Computed values

Q: What does RPBE on rescaled r2SCAN geometries give for a free-standing 3.02 nm thick (0001) film of MoP in P-6m2 (19 atomic layers, both faces P-terminated) (remark: this method missed its lab check on elements' work functions)?
A: The work function is 5.40 eV.

Q: What does rev-vdW-DF2 give for Me-amd-covered Cu(111) (0.9 nm² cell, Me-amd: N,N'-dimethylacetamidinate)?
A: The work function (4.4 per nm²) is 2.53 eV and the mean Bader charge per adsorbate (4.4 per nm²) is -0.53 e.

Q: What does rev-vdW-DF2 give for an adlayer of OH on Si-terminated Mo3Si(110) (1.35 nm² cell) (remark: lies above a mixture of thinner and denser layers in rev-vdW-DF2)?
A: The work function (3.0 per nm²) is 4.50 eV, the mean Bader charge per adsorbate (3.0 per nm²) is -0.79 e, the work function (5.9 per nm²) is 4.40 eV and the mean Bader charge per adsorbate (5.9 per nm²) is -0.76 e.

Task: estimate the rev-vdW-DF2 result for the Sc/Si-terminated ScSi(010) surface with a layer of adsorbed OH (lattice parameters c < a < b) (A = 1.16 nm²) (remark: the surface itself rearranges).
Answer: work function (12.0 per nm²) 3.70 eV, mean Bader charge per adsorbate (12.0 per nm²) -0.69 e, work function (13.8 per nm²) 3.91 eV and mean Bader charge per adsorbate (13.8 per nm²) -0.68 e

Task: estimate the RPBE on rescaled PBEsol geometries result for a free-standing 0.42 nm diameter [111] nanowire of CoAl in Pm-3m (6 atoms per repeat, as Al3Co3) (remark: this method missed its lab check on elements' work functions).
Answer: work function 4.14 eV

Q: What does r2SCAN give for an isolated [100] wire in vacuum, 1.5 nm in diameter, of nickel monosilicide in #62 (wire stoichiometry Ni38Si38, 76 atoms in the 1D unit cell) (remark: this method missed its lab check on elements' work functions)?
A: The work function is 4.73 eV.

Q: What does PBEsol on rescaled r2SCAN geometries give for a free-standing (100) slab, 1.16 nm thick, of iridium in #225 (6 atomic planes, ordered array of 6.7 N adatoms per nm² on the upper surface) (remark: this method missed its lab check on elements' work functions)?
A: The work function (mean of the top and bottom faces) is 5.62 eV.

Task: estimate the r2SCAN+rVV10 result for the W(110) surface carrying 1.2 adsorbed fluorine atoms per nm², with no termination before adsorption (cell area 0.85 nm²) (remark: this method missed its lab check on level shifts).
Answer: work function 4.99 eV and change in work function from the unmodified surface 0.05 eV

Task: estimate the rev-vdW-DF2 result for N adlayer on the mixed Co/Si-terminated CoSi(100) surface (A = 1.17 nm²) (remark: lies above a mixture of thinner and denser layers in rev-vdW-DF2).
Answer: work function (5.1 per nm²) 5.28 eV and mean Bader charge per adsorbate (5.1 per nm²) -1.85 e

Task: estimate the r2SCAN+rVV10 result for an epitaxial Cu film lattice-matched in plane to bare Ta-terminated θ-TaN(0001) (2 ML) (remark: the slab's magnetism may be an artefact).
Answer: work function 4.23 eV, shortest distance from the first layer to substrate Ta 2.69 Å, Bader charge per atom of the first layer -0.31 e, magnitude of the top layer's Hirshfeld spin moment per atom 0.00 μB and top layer's d-band centre relative to the Fermi level -2.19 eV

Q: What does rev-vdW-DF2 give for an adlayer of Me-amd on Al-terminated RuAl(100) (1.61 nm² cell, Me-amd: N,N'-dimethylacetamidinate)?
A: The work function (2.5 per nm²) is 2.05 eV, the mean Bader charge per adsorbate (2.5 per nm²) is -1.01 e, the work function (3.1 per nm²) is 1.96 eV, the mean Bader charge per adsorbate (3.1 per nm²) is -1.01 e, the work function (3.7 per nm²) is 1.80 eV and the mean Bader charge per adsorbate (3.7 per nm²) is -1.01 e.

Task: estimate the RPBE on rescaled PBEsol geometries result for a free-standing 0.73 nm diameter [111] nanowire of Pt in Fm-3m (19 atoms per repeat) (remark: this method missed its lab check on elements' work functions).
Answer: work function 4.92 eV